DFT results

At the MACE-MPA-0+D3(BJ) (machine-learned potential) level, N substituting for S (N(S)) in MoSTe (space group No. 186) (1 in 8) shows a substitutional energy of 2.10 eV.